First-principles data

Tl2H2F5 in #2
functional: r2SCAN + SOC
valence spin splitting: 0.00 meV
valence spin splitting coefficient α: 0.00 eV Å
conduction spin splitting: 0.00 meV
conduction spin splitting coefficient α: 0.00 eV Å

CsZnPO4 in Pna21
functional: r2SCAN + SOC
valence spin splitting: 0.00 meV
conduction spin splitting: 0.00 meV

Cs3KIn2Br6 in C2/m
functional: r2SCAN + SOC
valence spin splitting: 0.00 meV
valence spin splitting coefficient α: 0.00 eV Å
conduction spin splitting: 0.00 meV
conduction spin splitting coefficient α: 0.00 eV Å

gamma-B
functional: r2SCAN + SOC
valence spin splitting: 0.00 meV
valence spin splitting coefficient α: 0.00 eV Å
conduction spin splitting: 0.00 meV
conduction spin splitting coefficient α: 0.00 eV Å

CoNaSeS in #160
functional: r2SCAN + SOC
valence spin splitting: 0.00 meV
conduction spin splitting: 11 meV

CdLaRbO3 in #11
functional: r2SCAN + SOC
valence spin splitting: 0.00 meV
valence spin splitting coefficient α: 0.00 eV Å
conduction spin splitting: 0.00 meV
conduction spin splitting coefficient α: 0.00 eV Å

C12H12Cl2GaN in #4
functional: r2SCAN + SOC
valence spin splitting: 0.00 meV
conduction spin splitting: 0.00 meV

AlAgK2H6 in #139
functional: r2SCAN + SOC
valence spin splitting: 0.00 meV
valence spin splitting coefficient α: 0.00 eV Å
conduction spin splitting: 0.00 meV
conduction spin splitting coefficient α: 0.00 eV Å